Simulation summary

[HSE06-D3(BJ)//r2SCAN+rVV10 with a ωB97M-V cluster correction] α-cristobalite SiO2(101) with 4.9 single silanols per nm², etch step (*NH)SiF2(CH3) + HF(g) + NH3(g) → *NH2 + NH3(g) + SiF3(CH3)(g) (HF breaking the last Si-N back bond, with NH3 as the proton's relay), 1.63 nm² cell (remark: not checked against measurements; a proton is already shared or passed in the adsorbed state): combined adsorption energy E_ads of both molecules in the pre-reaction complex (negative if favourable) = -1.60 eV